Simulation summary

Sc2HfSi [P42/n]
functional: r²SCAN
cell volume per atom: 20.8 A^3/atom

SnGe₂Si [Pna2₁, #33]
functional: r²SCAN
cell volume per atom: 24.6 A^3/atom